Computed values

Formula  System  Functional  Remark  Mean bond length in cation layer 1 (counted from the surface, mean of both faces) [Å]  Mean bond length in cation layer 2 (counted from the surface, mean of both faces) [Å]  Mean bond length in cation layer 3 (counted from the surface, mean of both faces) [Å]  Mean bond length in cation layer 4 (counted from the surface, mean of both faces) [Å]
free-standing HfO2 slab (parent phase: monoclinic P21/c, orientation: (110), cation layers: 8)  with 3 adsorbed NH3 per face in a 38 Å² surface unit cell  r2SCAN+rVV10  not checked against measurements  2.116  2.139  2.123  2.126